Calculated properties

We ran DFT-r2SCAN on an O_N center in wurtzite GaN (charge +1, C3v symmetry, local vibrational mode: the 2nd highest of 2, in a phonon gap) (remark: its lab check passed, but had no case like this) and found that its isotope shift of the harmonic wavenumber (¹⁸O in place of ¹⁶O at the defect's O) is -20.9 cm-1. We ran DFT-r2SCAN on the O_i–B_C pair in 4H-SiC (4H polytype, charge -1, Cs symmetry, local vibrational mode: the highest of 2, shared by the defect's O and B) and found that its isotope shift of the harmonic wavenumber (¹⁰B in place of ¹¹B at the defect's B) is 17.9 cm-1, its isotope shift of the harmonic wavenumber (¹⁸O in place of ¹⁶O at the defect's O) is -43.9 cm-1 and its isotope shift of the harmonic wavenumber (³⁰Si in place of ²⁸Si at a Si 1.58 Å from the defect's O) is -2.8 cm-1. We ran DFT-r2SCAN on the H_i–Va_In pair in bixbyite In2O3 (charge -2, C1 symmetry, local vibrational mode: the highest of 3, mainly a stretch of O-H) (remark: rough, as the stretch pulls hard on its neighbours) and found that its isotope shift of the harmonic wavenumber (D in place of the defect's H) is -897.3 cm-1, its harmonic H/D wavenumber ratio (D in place of the defect's H) is 1.372 and its isotope shift of the harmonic wavenumber (¹⁸O in place of ¹⁶O at an O 0.99 Å from the defect's H) is -11.2 cm-1. When C on Si's site next to interstitial H in diamond cubic Si in Fd-3m (charge -1, C3v symmetry, local vibrational mode: the 3rd highest of 4, 2-fold degenerate) is calculated with DFT-r2SCAN, the isotope shift of the harmonic wavenumber (D in place of the defect's H) is -34.8 cm-1, the harmonic H/D wavenumber ratio (D in place of the defect's H) is 1.056 and the isotope shift of the harmonic wavenumber (¹³C in place of ¹²C at the defect's C) is -18.3 cm-1. We ran DFT-r2SCAN on C on Al's site next to N on O's site in alpha-Al2O3 in R-3c (charge -2, C1 symmetry, local vibrational mode: the only one, mainly a stretch of C-N) (remark: its lab check passed, but had no case like this) and found that its isotope shift of the harmonic wavenumber (¹⁵N in place of ¹⁴N at the defect's N) is -29.7 cm-1 and its isotope shift of the harmonic wavenumber (¹³C in place of ¹²C at the defect's C) is -34.1 cm-1. We ran DFT-r2SCAN on the O_i–Si_Zr pair in monoclinic ZrO2 in No. 14 (charge 0, at a 3-fold site of O, C1 symmetry, local vibrational mode: the 2nd highest of 2, mainly a stretch of O-Si) (remark: its lab check passed, but had no case like this; the structure may be metastable in r2SCAN) and found that its isotope shift of the harmonic wavenumber (¹⁸O in place of ¹⁶O at the defect's O) is -2.9 cm-1, its isotope shift of the harmonic wavenumber (³⁰Si in place of ²⁸Si at the defect's Si) is -4.5 cm-1 and its isotope shift of the harmonic wavenumber (¹⁸O in place of ¹⁶O at an O 1.66 Å from the defect's Si) is -36.2 cm-1. When the H_i–Be_In pair in ZB InP (charge 0, C3v symmetry, local vibrational mode: the highest of 7 found about its light atoms, mainly a stretch of P-H) is calculated with DFT-r2SCAN (remark: further local modes may be missing), the isotope shift of the harmonic wavenumber (D in place of the defect's H) is -656.4 cm-1 and the harmonic H/D wavenumber ratio (D in place of the defect's H) is 1.393. When the H_i–N_O pair in monoclinic InGaZnO4 in No. 10 (Ga and Zn ordered in rows, charge 0, Cs symmetry, local vibrational mode: the highest of 3, mainly a stretch of N-H) is calculated with DFT-r2SCAN, the isotope shift of the harmonic wavenumber (D in place of the defect's H) is -957.6 cm-1, the harmonic H/D wavenumber ratio (D in place of the defect's H) is 1.374 and the isotope shift of the harmonic wavenumber (¹⁵N in place of ¹⁴N at the defect's N) is -6.7 cm-1. We ran DFT-r2SCAN on the O_i–Ge_Si pair in quartz (SiO2) in No. 154 (charge +2, C1 symmetry, local vibrational mode: the only one, mainly a stretch of O-O) (remark: its lab check passed, but had no case like this) and found that its isotope shift of the harmonic wavenumber (¹⁸O in place of ¹⁶O at the defect's O) is -41.8 cm-1 and its isotope shift of the harmonic wavenumber (¹⁸O in place of ¹⁶O at an O 1.22 Å from the defect's O) is -40.7 cm-1. We ran DFT-r2SCAN on the H_i–C_i pair in cubic diamond (C) (charge -1, Cs symmetry, local vibrational mode: the highest of 7 found about its light atoms, mainly a stretch of C-H) and found that its isotope shift of the harmonic wavenumber (D in place of the defect's H) is -1025.8 cm-1, its harmonic H/D wavenumber ratio (D in place of the defect's H) is 1.370 and its isotope shift of the harmonic wavenumber (¹³C in place of ¹²C at the defect's C) is -8.8 cm-1. When a H_i center in monoclinic HfO2 in No. 14 (charge +1, C1 symmetry, local vibrational mode: the 2nd highest of 2, a bend or wag of H across its bond to O) is calculated with DFT-r2SCAN, the isotope shift of the harmonic wavenumber (¹⁸O in place of ¹⁶O at an O 0.98 Å from the defect's H) is -3.2 cm-1. When the C_Si–C_N pair in β-Si3N4 (charge +1, C1 symmetry, local vibrational mode: the highest of 4, in a phonon gap) is calculated with DFT-r2SCAN (remark: its lab check passed, but had no case like this; the structure may be metastable in r2SCAN), the isotope shift of the harmonic wavenumber (¹³C in place of ¹²C at both of the defect's C) is -4.9 cm-1 and the isotope shift of the harmonic wavenumber (¹⁵N in place of ¹⁴N at a nearby N) is -7.3 cm-1. We ran DFT-r2SCAN on a N_O center in beta-Ga2O3 (charge +2, at a 3-fold site of O, C1 symmetry, local vibrational mode: the only one, mainly a stretch of O-N) (remark: its lab check passed, but had no case like this) and found that its isotope shift of the harmonic wavenumber (¹⁵N in place of ¹⁴N at the defect's N) is -20.3 cm-1 and its isotope shift of the harmonic wavenumber (¹⁸O in place of ¹⁶O at an O 1.37 Å from the defect's N) is -25.9 cm-1. We ran DFT-r2SCAN on the H_i–Ta_Hf pair in monoclinic HfZrO4 in No. 7 (polar orthorhombic phase, Hf and Zr in alternate (001) planes, charge 0, C1 symmetry, local vibrational mode: the highest of 3, mainly a stretch of Ta-H) and found that its isotope shift of the harmonic wavenumber (D in place of the defect's H) is -513.0 cm-1 and its harmonic H/D wavenumber ratio (D in place of the defect's H) is 1.405. We ran DFT-r2SCAN on the H_i–B_Ge pair in diamond-cubic Ge in No. 227 (at the measured lattice, charge 0, C3v symmetry, local vibrational mode: the 4th highest of 4, a bend or wag of H across its bond to B, 2-fold degenerate) and found that its isotope shift of the harmonic wavenumber (D in place of the defect's H) is -133.4 cm-1, its harmonic H/D wavenumber ratio (D in place of the defect's H) is 1.377 and its isotope shift of the harmonic wavenumber (¹⁰B in place of ¹¹B at the defect's B) is 1.3 cm-1. When the Va_Si–B_Si pair in zinc-blende SiGe (an ordered alloy, charge -1, Cs symmetry, local vibrational mode: the 3rd highest of 3, mainly a stretch of Ge-B) is calculated with DFT-r2SCAN (remark: a nearby empty level may soften the modes too much; another spin is lower in r2SCAN), the isotope shift of the harmonic wavenumber (¹⁰B in place of ¹¹B at the defect's B) is 21.2 cm-1. We ran DFT-r2SCAN on interstitial H in 2H-MoS2 in P63/mmc (2H polytype, at the measured lattice, charge +1, C3v symmetry, local vibrational mode: the highest of 2, mainly a stretch of S-H) and found that its isotope shift of the harmonic wavenumber (D in place of the defect's H) is -692.0 cm-1, its harmonic H/D wavenumber ratio (D in place of the defect's H) is 1.392 and its isotope shift of the harmonic wavenumber (³⁴S in place of ³²S at an S 1.36 Å from the defect's H) is -2.2 cm-1. We ran DFT-r2SCAN on the H_i–H_i pair in cubic BAs in No. 216 (charge 0, C3v symmetry, local vibrational mode: the highest of 6, mainly a stretch of B-H) (remark: the cell may be too small) and found that its isotope shift of the harmonic wavenumber (D in place of H at both of the defect's H) is -702.7 cm-1, its harmonic H/D wavenumber ratio (D in place of H at both of the defect's H) is 1.366 and its isotope shift of the harmonic wavenumber (¹⁰B in place of ¹¹B at a B 1.18 Å from the defect's H) is 9.0 cm-1. When interstitial H in wurtzite ZnO in P63mc (charge +1, C3v symmetry, local vibrational mode: the 3rd highest of 3, mostly of atoms other than the defect's H, in a phonon gap) is calculated with DFT-r2SCAN (remark: its lab check passed, but had no case like this), the isotope shift of the harmonic wavenumber (D in place of the defect's H) is -6.4 cm-1, the harmonic H/D wavenumber ratio (D in place of the defect's H) is 1.019 and the isotope shift of the harmonic wavenumber (¹⁸O in place of ¹⁶O at an O 0.97 Å from the defect's H) is -12.9 cm-1. We ran DFT-r2SCAN on the Si_As–S_As pair in zinc-blende GaAs (charge 0, Cs symmetry, local vibrational mode: the highest of 3) and found that its isotope shift of the harmonic wavenumber (³⁰Si in place of ²⁸Si at the defect's Si) is -10.7 cm-1.